First-principles data

We ran DFT-HSE06 on a neutral S-site vacancy (site 1 of 2) in La5CaS8 (I-4) (pure-element reservoirs, 28-atom supercell) (remark: doubtful: it includes the strain energy of another functional's geometry) and found that its formation energy E_f is 4.29 eV.
We ran rSCAN on AlCr2ScS6 (R3) and found that its theoretical widest band gap in the vicinity of the Fermi level is 0.893 eV and its theoretical highest occupied to lowest unoccupied eigenvalue gap is 0.893 eV.